DFT results

With r2SCAN, we obtain for neutral Ti on the Si site (Ti_{Si}) (site 6 of 8) in TaTi₂HfSi₈ [Pm, no. 6] (calculated in a cell of 24 atoms) a mean outward relaxation of the nearest neighbours around the defect of 0.020 Å and a largest displacement of a host atom of 0.222 Å.